First-principles data

L10 CoPt in P4/mmm by PBEsol (remark: doubtful: it includes the strain energy of another functional's geometry) -> ΔE relative to the CsCl-type structure -194.8 meV atom⁻¹